Computed values

[transition-state theory on optB88-vdW//r2SCAN+rVV10] clean Mo(110), reaction Mo(MeCp)(CO)2(NO) → O* + C8H7MoNO2* (Mo(MeCp)(CO)2(NO) = dicarbonyl(methylcyclopentadienyl)(nitrosyl)molybdenum) at a full inhibitor layer of bis(dimethylamino)dimethylsilane (bound by SiMe2(NMe2)2 → SiC6H17N2* + ½ H2; 2.0 per nm²), less one molecule per cell,, lateral cell area 1.54 nm², under 10 Pa of gas (remark: not checked against measurements; from a constrained structure, not a true saddle; with estimated vibrations): decadic logarithm of the reverse reaction rate constant, k in s⁻¹, at 250 °C = -12.9, log10 of the reactive sticking probability at 250 °C = 0.0
[r2SCAN+rVV10] GaN (0001) surface, 2×2, Ga adatoms, otherwise adsorbate-free, neutral Ca atom on Ga's site, A = 1.05 nm² per surface cell (remark: includes a rearrangement of the surface; the polar slab has an unscreened field): Bader charge of the Ca atom (in the top atomic layer (a site that bears an adatom)) = 1.49 e, Bader charge of the Ca atom (in the top atomic layer (a threefold site)) = 1.51 e, Bader charge of the Ca atom (in the third atomic layer) = 1.45 e, Bader charge of the Ca atom (in the fifth atomic layer) = 1.45 e
[LAK on r2SCAN geometries] amorphous indium zinc oxide with an atomic In:Zn ratio of 2:1, O atom (bonded to 1 In and 3 Zn at 1.87 to 2.31 Å), pristine structure from quench run 1 (remark: such values missed their lab check; a learned potential made the glass): oxygen-17 quadrupolar coupling C_Q = 2.39 MHz
[r2SCAN+rVV10] isolated Zr atom on a suspended pristine 1H-WS2 monolayer, at the saddle point for penetration through the sheet: distance from the sheet's mid-plane = 0.79 Å, Zr Bader charge = 1.60 e, site-projected moment of Zr (Hirshfeld scheme) = 0.10 μ_B, total magnetic moment = 0 μ_B, nearest-neighbor Zr–S distance = 2.34 Å, nearest-neighbor Zr–W distance = 2.55 Å
[DFT (r2SCAN)] ruthenium dioxide [#136], V_O–H complex, H coordination: 3 Ru + 1 O (remark: not checked against measurements; run without spin, though r2SCAN would give the crystal moments): interstitial H–vacancy binding energy without zero-point correction (positive = attractive) = 1.11 eV, Eb of interstitial H to the vacancy (with ZPE, Eb > 0 for attraction) = 1.25 eV
[transition-state theory on optB88-vdW//r2SCAN+rVV10] clean W(110), reaction HfCp(OMe)3 → C8H13HfO3* + H* (by C-H scission; HfCp(OMe)3 = (cyclopentadienyl)trimethoxohafnium) at a full inhibitor layer of aniline (bound by aniline → C6H6N* + ½ H2; 2.0 per nm²), lateral cell area 1.48 nm², under 10 Pa of gas (remark: not checked against measurements; with estimated vibrations): Arrhenius activation energy at 250 °C, relative to the adsorbed state = 0.45 eV, decadic logarithm of the rate coefficient in s⁻¹ for reaction out of the adsorbed state at 250 °C = 2.7, decadic logarithm of the reverse reaction rate constant, k in s⁻¹, at 250 °C = 5.8, log10 of the reactive sticking probability at 250 °C = -5.3
[r2SCAN + T-matrix and Boltzmann transport] diamond-cubic germanium [#227], Mg_Ge, defects of charge -2 at 1×10²⁰ cm⁻³, 300 K, single-mode relaxation time approximation, no scattering by free electrons or holes (remark: this method missed its lab check on dopants that give free carriers): ν at 50% cumulative κL = 1.1 THz, phonon MFP at 50% thermal conductivity accumulation = 490 nm
[PBE0-D3(BJ)//ωB97X-D3(BJ)] gas-phase reaction SiCl(CH3)3 + Si(OH)3(Si(OH)3) → Si(CH3)3(Si(OH)3) + SiCl(OH)3, second reactant: a molecular model of an oxygen vacancy, which is an Si-Si bond; surface modeled: silica (remark: not checked against measurements; another of the model's groups binds in the highest saddle, which may lie too low): singlet TS enthalpy relative to isolated reactants (T = 298 K) = 195.0 kJ mol⁻¹
[hybrid DFT (HSE06)] hexagonal lanthanum oxide [#164], Al_La, charge -1, spin 1/2, about Cs symmetry, nucleus: La with 7 O at 2.32 to 2.73 Å, 3.86 Å from the atom with the most spin, mean of 2 alike (remark: hardly checked against measurements for such a metal; the cell is far too small for this state; the orbital term is left out, and may be large; the isotropic part lacks core polarization): ¹³⁹La A-tensor principal component (smallest in magnitude) = 20.0 MHz, lanthanum-139 principal hyperfine constant A2 (second largest in magnitude) = 20.9 MHz, eigenvalue of the ¹³⁹La hyperfine interaction tensor with the largest absolute value = 21.2 MHz
[r2SCAN+rVV10] bare Ru(0001), bis(cyclopentadienyl)ruthenium adsorbed on a full inhibitor layer of butanal (bound by butanal → C4H7O* + ½ H2; 3.8 per nm²), 1.57 nm² cell: shortest distance from the molecule's H to an inhibitor's O = 2.51 Å, z-position of the precursor Ru relative to the top heavy atom of the undisturbed layer = 2.3 Å, net QTAIM (Bader) charge of the adsorbed species = 0.02 e
[harmonic transition-state theory on RPBE//rev-vdW-DF2] scission of chemisorbed CH3CH2CH2CH into adsorbed CH3CH2CH2C and adsorbed H on CsCl-type RuSi(110) with Ru/Si termination: log10 of the forward rate coefficient in s⁻¹ at 200 °C = 11.4, log10 of the forward rate coefficient in s⁻¹ at 300 °C = 11.7, log10 of the forward rate coefficient in s⁻¹ at 400 °C = 11.9, log10 kb (s⁻¹ per site, unit coverages) at 300 °C = 9.2
[r2SCAN+rVV10] wurtzite Al0.67Sc0.33N with Ti on 12.5% of the cation sites and compensating vacancies on 4.17% of the cation sites, stress-free, one quasi-random Al24Sc16Ti6N48 cell: mean Bader charge on Al atoms = 2.50 e, mean Bader charge on Sc atoms = 1.89 e, mean Bader charge on Ti atoms = 2.04 e, mean Bader charge on N atoms = -2.13 e
[HISS] Si dangling bond back-bonded to three Si atoms near the interface of a Si(001)/SiO2/HfO2 stack, in the silicon layer, 0.7 Å away from interface 4 with SiO2, bottom (001) face (remark: one site in one model; the same calculation in HSE06 failed its lab check): spacing of the (q/q−1) and (q+1/q) charge transition levels, U_eff = ε(q/q−1) − ε(q+1/q), at q = 0 = 1.10 eV
[rev-vdW-DF2] adsorbed cyclo-CH2CH2CH2CHCH on the Si-terminated (210) surface of TiSi (indexed with b < c < a) (remark: this method missed its lab check on binding energies): harmonic Gibbs free energy of adsorption at 10 Pa and 200 °C = 0.42 eV, harmonic Gibbs free energy of adsorption at 10 Pa and 300 °C = 0.67 eV, harmonic Gibbs free energy of adsorption at 10 Pa and 400 °C = 0.92 eV
[ωB97X-D3(BJ)] the gas-phase abstraction Ga(CH3)3 + OH → Ga(CH2)(CH3)2 + H2O: partial atomic charge (Hirshfeld) on Ga in product 1 = 0.49 e, interatomic distance R(O-H) of the newly created bond in the second product = 0.96 Å, Mayer bond order of the new O-H bond in the second product = 1.00, Hirshfeld (stockholder) charge on the second product's O atom = -0.33 e
[PBE0-D3(BJ)] the gas-phase reaction InCp + NH3 → In(NH2) + CpH: imaginary frequency of the transition state (absolute value) = 511 cm⁻¹, length of the N-H bond being cleaved at the first-order saddle point = 1.584 Å, length of the In-C bond being cleaved at the first-order saddle point = 3.612 Å, forming C-H bond length in the transition state = 1.236 Å, forming In-N bond length in the transition state = 2.193 Å
[HSE06 on r2SCAN geometries] amorphous indium zinc oxide with an atomic In:Zn ratio of 5:1, Zn atom (bonded to 4 O at 1.95 to 2.13 Å), pristine structure from quench run 1 (remark: such values missed their lab check; a learned potential made the glass): QCC C_Q for Zn-67 = 20.2 MHz
[ωB97M-V//ωB97X-D3(BJ)] gas-phase dissociation PH2(NEtMe) → PH2 + NEtMe (remark: not checked against measurements): bond dissociation energy at 0 K = 2.80 eV
[DFT (r2SCAN)] amorphous form of InGaZnO4, O atom (bonded to 2 In and 1 Ga; to 3 In and 1 Ga without the defect; 3.30 Å from the defect) at interstitial H (charge -1; as a hydroxyl; nearest metals Zn at 2.4 Å, Ga at 2.7 Å, In at 2.8 Å, In at 2.9 Å and Zn at 3.3 Å) (remark: not checked against measurements; a learned potential made the glass; metals trap two of the electrons, and in HSE06 such forms are almost never as stable as charge +1; includes a lasting rearrangement of the glass; without the cell's charged background, about 0.2 eV higher per unit of positive charge; with the core hole its sign may differ): O 1s XPS binding energy shift (initial-state approximation) referenced to the mean of all O sites in the defect-free film = -0.49 eV, defect-induced initial-state shift in the O 1s binding energy of the same atom = -0.12 eV
[r2SCAN+rVV10 with HSE06 band edges] ZB indium phosphide, Re_In (remark: spin-orbit coupling matters here, and is left out; less sure for a partly filled d or f shell; a charge may not be stable): (+1/+2) charge transition level above the VBM = 0.23 eV, (+1/+2) charge transition level below the CBM = 1.19 eV
[DFT (r2SCAN)] Ru at the Σ9 (111)/(-1-15)[1-10] asymmetric tilt grain boundary in fcc Cu, substituting for Cu 3.2 Å from the boundary plane, one solute atom per 1.00 nm² (remark: this method missed its lab check): segregation energy ΔE_seg from a bulk Cu substitutional site (negative if bound) = -0.09 eV
[RPBE on r2SCAN geometries] an extra In atom in amorphous TiN, relaxed from the largest voids, mean over sites (remark: not checked against measurements; a learned potential made the glass; the glass settled further at some sites): dissolution energy relative to bulk In = 1.58 eV
[B2GP-PLYP-D3(BJ)//ωB97X-D3(BJ)] gas-phase dissociation Al(NMe2)2 → Al(NMe2) + NMe2 (remark: not checked against measurements): bond dissociation energy at 0 K = 2.01 eV
[ωB97M-V//ωB97X-D3(BJ)] gaseous VO(OiPr)2, name: diisopropoxooxovanadium: V 3d AO contribution to the ionized MO (vertical ionization) = 73 %, V 4s AO contribution to the ionized MO (vertical ionization) = 13 %, O 2p AO contribution to the ionized MO (vertical ionization) = 11 %, hole-orbital RMS radius (vertical ionisation) = 1.2 Å